Calculated properties

Within optB88-vdW//rev-vdW-DF2, the elementary step HCOOH* + * → CHOH* + O* on Rh(100) (remark: not checked against measurements) is found to have a reaction energy (each species adsorbed separately) of 0.04 eV. Within LAK on r²SCAN geometries, an O atom (bonded to 1 In, 1 Ga and 2 Zn; 2.94 Å from the defect) at an O vacancy holding one H (charge +1; as H on metal; the missing O was bonded to 1 In, 1 Ga and 1 Zn; nearest metals Ga at 1.9 Å, In at 2.1 Å, Zn at 2.2 Å, Ga at 3.5 Å and Zn at 3.6 Å) in amorphous multicomponent oxide with In, Ga and Zn cations in a mole ratio of 1:4:1 (remark: such values missed their lab check; a learned potential made the glass; the sign means little, as η is near 1) is found to have a quadrupole coupling C_Q of ¹⁷O of -1.86 MHz. the reaction Ru(acac)2(CO)2(g) + 6 AlH3(N(CH3)3)(g) → RuAl6(s) + 2 CH3CCC(CH3)O(g) + 6 N(CH3)3(g) + 2 CO(g) + 8 H2(g) + 2 H2O(g) (acac: acetylacetonate) was studied in ωB97M-V with measured sublimation enthalpies and rev-vdW-DF2's formation energy of the solid (remark: this method missed its lab check), where its reaction enthalpy at 298 K equals 3.36 eV. Within optB88-vdW//rev-vdW-DF2, SiH3N(CH3)2* on Si-terminated tetragonal MoSi2(112) with Mo* preadsorbed at 19.4 nm⁻² (lateral cell area: 1.24 nm²) (remark: the same calculation in rev-vdW-DF2 missed its lab check on clean surfaces; the surface itself rearranges; the layer rearranges into a lower form than its reference; an adsorbed state may be short-lived; it may split as it lands; it binds differently on the clean surface) is found to have a change in adsorption energy from the clean surface (positive if weaker) of -2.34 eV. the reaction Ru(hfac)2(CO)2* → Ru(CF3C(O)CC(CF3)O)(hfac)(CO)2* + H* on Ru(0001) precovered with 5.0 O per nm² (1.59 nm² cell, hfac: hexafluoroacetylacetonate) was studied in rev-vdW-DF2 (remark: this method missed its lab check on clean surfaces' barriers; the barrier may be too high, as the path starts above the reactants' lowest state; any barrier to entering the layer is left out), where its energy of the transition state relative to the gas-phase reactant equals -0.89 eV. Within HSE06 on r²SCAN geometries, an H atom (neighbours Ga at 1.57 Å (which has 3 O), Zn at 1.77 Å (4 O); nearest O at 2.52 and 2.57 Å) at an O vacancy holding one H (charge -1; as H on metal; the missing O was bonded to 1 In, 1 Ga and 2 Zn; nearest metals Ga at 1.8 Å, Zn at 2.1 Å, In at 2.4 Å, Zn at 2.7 Å and Ga at 3.2 Å) in amorphous multicomponent oxide with In, Ga and Zn cations in a mole ratio of 3:2:1 (remark: such values missed their lab check, which had only other elements; a learned potential made the glass; it may ionize in a larger cell; metals trap two of the electrons, and in HSE06 such forms are almost never as stable as charge +1) is found to have a quadrupole coupling C_Q of ²H of 0.105 MHz and a field-gradient asymmetry η of 0.04. the H interstitial near the amorphous Al2O3/bixbyite In2O3(001) interface (2.6 Å inside c-In2O3 (bixbyite) from interface #2, 1 O neighbours at charge +1, 1 In neighbours at charge -1) was studied in HSE06 (remark: one site in one model; a metastable level; this method missed its lab check; includes rebonding), where its vertical level above valence band of bixbyite In2O3 (charge 0 to -1) equals 3.42 eV, its relaxation energy after the vertical transition (charge 0 to -1) equals 1.24 eV, its vertical level above valence band of bixbyite In2O3 (charge -1 to 0) equals 1.00 eV, its relaxation energy after the vertical transition (charge -1 to 0) equals 1.18 eV and its mass-weighted displacement ΔQ between the charge states (0/-1) equals 7.2 amu^½ Å. Within r2SCAN, Ga on Si's site next to interstitial H in zinc-blende SiGe (space group F-43m) (an ordered alloy, net spin 1 μB at charge -1 and 0 μB at charge -2, in a metastable form at charge -1) (remark: one charge is never the lowest (negative U); the pair isn't bound at some charges; depends on the cell's size; such values missed their lab check) is found to have an emission width at 0 K (electron capture at charge -1) of 0.10 eV and an emission width at 0 K (hole capture at charge -2) of 0.05 eV. Within RPBE on r²SCAN geometries, Cr diffusing by the vacancy mechanism in cubic Al1 Mo3 (space group No. 223) (Mo-substitutional, in a pair with V_Mo, rich limits at Δμi = 0 or zero vacancy formation energy, whichever is reached first, without other compounds) (remark: the same calculation in r2SCAN missed its lab check; an upper bound; diffusion in real samples may be far faster) is found to have an activation energy of diffusion with equilibrium vacancies (Mo-rich) of 5.96 eV and an activation energy of diffusion with equilibrium vacancies (Al-rich) of 5.65 eV. Within LC-ωPBE-D3(BJ)/SMD//B3LYP-D4, Si–N bond cleavage by F⁻ in the silicon nitride cluster model SiF3-NHSiH3 in aqueous solution (4 added explicit waters, c(etchant) = 1 mol/L, associative path instead of the lowest path located) (remark: this method missed its lab check; ωB97M-V's Si-N barriers are far below those from measured etch rates) is found to have a Gibbs energy barrier at 25 °C (largest rise from the reactants or any minimum reached first) of 42.2 kJ/mol. Within rev-vdW-DF2, the decomposition of MoNBr3* to MoBr3* + N* on the Mo/N-terminated (001) surface of β-Mo2N (remark: the barrier may be far too high, as the path may not begin at the reactant's lowest pose; a reactant or product has no intact minimum; further bonds break past the saddle) is found to have a magnitude of the transition state's imaginary frequency (rigid slab) of 31 cm-1 and a net Bader charge on the adsorbate in the transition state of -1.94 e. Within LAK on r²SCAN geometries, an In atom (neighbours O at 2.05, 2.11, 2.13, 2.14 and 2.23 Å; nearest metal Zn at 2.94 Å; 4.37 Å from the defect) at an O vacancy holding one H (charge 0; as H on metal; the missing O was bonded to 2 In, 1 Ga and 1 Zn; nearest metals In at 1.9 Å, In at 2.5 Å, Zn at 2.6 Å, Ga at 2.9 Å and Zn at 3.4 Å) in a-InGaZnO4 at a low density of 4.75 g/cm³ (remark: not checked against measurements; a learned potential made the glass; it may ionize in a larger cell; the isotropic part lacks core polarization; this form is never the stable one in HSE06) is found to have an isotropic ¹¹⁵In hyperfine coupling of 114 MHz, a principal ¹¹⁵In hyperfine value (smallest in size) of 113 MHz, a principal ¹¹⁵In hyperfine value (middle in size) of 114 MHz and a principal ¹¹⁵In hyperfine value (largest in size) of 115 MHz. A complex of a Si-on-C antisite and F in an interstitial position in 4H-SiC (h configuration on the C sublattice, M(q = +1) = 0 μ_B, M(q = 0) = 1 μ_B, with the q = +1 state metastable) was studied in r2SCAN (remark: one charge is never the lowest (negative U); such energies were too low in their lab check), where its vertical photoionization energy (electron release from charge 0) equals 2.51 eV and its vertical emission energy if radiative (hole capture at charge 0) equals 0.10 eV. A Ga atom (neighbours O at 1.83, 1.90, 2.12 and 2.24 Å; H at 1.58 Å; nearest metal Ga at 2.88 Å; 1.58 Å from the defect) at an O vacancy holding two H (charge +2; as one H on metal and a hydroxyl; the missing O was bonded to 3 Ga; nearest metals Ga at 1.9 Å, Ga at 2.2 Å, Ga at 2.3 Å, In at 3.5 Å and Ga at 3.7 Å) in amorphous In-Ga oxide (In:Ga = 1:5) was studied in LAK on r²SCAN geometries (remark: such values missed their lab check; a learned potential made the glass), where its quadrupole coupling C_Q of ⁷¹Ga equals 32.5 MHz and its field-gradient asymmetry η equals 0.21. Within HISS, an O vacancy with added H and F near the interface of amorphous HfO2 on amorphous InGaZnO4 (a-HfO2 side of interface 1, d = 0.0 Å) (remark: one site in one model; includes a wider rearrangement of the stack; a lower structure may be missing; not checked against measurements) is found to have a passivation reaction energy (negative if exothermic) exchanging atoms with H2 molecules and F2 molecules (Fermi level at mid-gap of amorphous InGaZnO4) of -4.57 eV and a passivation reaction energy (negative if exothermic) from HF (Fermi level at mid-gap of amorphous InGaZnO4) of -1.53 eV. Within r²SCAN+rVV10, the etch step PF3(g) → F (on 1 Si) + PF2 (on 1 N and 1 Si) (PF3 breaking its P-F bond) on adsorbate-free β-Si3N4(0001) (1.50 nm² slab model) (remark: the saddle covers only a later part of the step; the surface is metastable, as it has a lower form) is found to have a computed gap of the thin slab with its surface states (at the transition state) of 2.20 eV. Within HSE06, a Be substitutional on B in cubic BAs (space group No. 216) (ground-state configuration in each charge state) (remark: not checked against measurements) is found to have a change in formation energy at a hydrostatic volume change of -1.5% (charge -1, Fermi level at the valence band top) of 73 meV, a change in formation energy at a hydrostatic volume change of +1.5% (charge -1, Fermi level at the valence band top) of -74 meV, a change in formation energy at -2% biaxial strain in the (001) plane (charge -1, Fermi level at the valence band top) of 34 meV, a change in formation energy at +2% biaxial strain in the (001) plane (charge -1, Fermi level at the valence band top) of -348 meV, a change in formation energy at -1% strain under uniaxial stress along [110] (charge -1, Fermi level at the valence band top) of -35 meV and a change in formation energy at +1% strain under uniaxial stress along [110] (charge -1, Fermi level at the valence band top) of -85 meV. A complex of a Si substitutional on Hf and a Si substitutional on Hf in baddeleyite-type HfO2 (spin magnetic moments of 1 and 0 μB in charge states -1 and -2, respectively) was studied in HSE06 + one-dimensional multiphonon theory (remark: one charge is never the lowest (negative U); such values missed their lab check badly, and real capture can be far faster), where its direct multiphonon capture cross-section at 300 K (electron capture at charge -1) equals 9.7e-17 cm², its direct multiphonon capture cross-section at 150 K (electron capture at charge -1) equals 2.7e-17 cm², its direct multiphonon capture cross-section at 450 K (electron capture at charge -1) equals 1.6e-16 cm², its direct multiphonon capture coefficient at 300 K (electron capture at charge -1) equals 9.1e-10 cm³/s and its activation energy of the capture cross-section near 300 K (electron capture at charge -1) equals 0.04 eV. Within r2SCAN, an O atom (neighbours Zn at 1.97 Å (which has 4 O), In at 2.11 Å (5 O), In at 2.18 Å (6 O), In at 2.61 Å (4 O); 2.88 Å from the defect) at an O vacancy with one H 2.0 Å away (charge -1; as H on metal; the missing O was bonded to 1 In and 3 Zn; the metals nearest to the vacant site are In at 1.6 Å, Zn at 1.9 Å, Zn at 2.1 Å, Zn at 2.6 Å and Zn at 3.3 Å) in indium zinc oxide (amorphous, 1 In per 1 Zn) (remark: such values missed their lab check; a learned potential made the glass; it may ionize in a larger cell; metals trap two of the electrons, and in HSE06 such forms are almost never as stable as charge +1) is found to have a quadrupole coupling C_Q of ¹⁷O of -2.26 MHz and a field-gradient asymmetry η of 0.88. Within optB88-vdW//rev-vdW-DF2, H2O on Ir(211) precovered with C5HF6O2 (hfac) at 1.6 per nm² (1.82 nm² cell, hfac: hexafluoroacetylacetonate) (remark: the same calculation in rev-vdW-DF2 missed its lab check on clean surfaces) is found to have an adsorption energy (negative if bound) of -1.03 eV. Within HSE06 ΔSCF, an O atom (bonded to 2 Ga at 1.82 to 1.88 Å and 1 Zn at 1.94 Å; 2.8 Å from the defect's centre; 5.6 Å into the amorphous InGaZnO4 from the interface) at an O vacancy with added F (charge +1; 6.4 Å into the amorphous InGaZnO4 from the interface) in a stack of non-crystalline SiO2 layer over a non-crystalline InGaZnO4 underlayer (remark: atoms' shifts narrowly missed their lab check; one small model of the interface) is found to have a core-level O 1s binding-energy shift (relative to the same atom without the defect) of 0.84 eV. gaseous RuCl3(OH) (name: trichloro(hydroxo)ruthenium) was studied in binary-encounter-Bethe (BEB) theory on G0W0 levels//ωB97X-D3(BJ) (remark: not checked against measurements), where its electron-impact ionization rate coefficient (Maxwellian electrons, kT = 2 eV) equals 3.7e-16 m³/s, its electron-impact ionization rate coefficient (Maxwellian electrons, kT = 3 eV) equals 3.3e-15 m³/s, its electron-impact ionization rate coefficient (Maxwellian electrons, kT = 5 eV) equals 2.3e-14 m³/s and its electron-impact ionization rate coefficient (Maxwellian electrons, kT = 10 eV) equals 1.2e-13 m³/s. A complex of a F substitutional on O and an Y substitutional on Zr in monoclinic ZrO2 (space group No. 14) (charge -1, spin 1/2, on the O site with 3 Zr at a mean 2.09 Å, about C1 symmetry, nucleus: F with 2 Zr at 2.18 to 2.24 Å, 1 Y at 2.24 Å and 1 O at 2.51 Å, part of the defect, 2.18 Å from the atom with the most spin) was studied in PBEsol on HSE06 geometries (remark: in a test radical the isotropic part was over 25% off the all-electron value), where its isotropic ¹⁹F hyperfine coupling a equals 2.27 MHz and its axial ¹⁹F hyperfine coupling b (A∥ = a + 2b) equals 6.61 MHz. Cu on Zn's site next to S on O's site in wurtzite ZnO (space group P63mc) (charge +2, spin 1/2, about C1 symmetry, nucleus: Cu with 2 O at 1.82 Å, 1 S at 2.18 Å and 2 Zn at 2.59 to 2.72 Å, part of the defect and with the most spin) was studied in DD-PBE0 on HSE06 geometries (remark: transition-metal guests' couplings missed their lab check; the orbital term is left out, and may be large), where its axial ⁶³Cu hyperfine coupling b (A∥ = a + 2b) equals -206 MHz.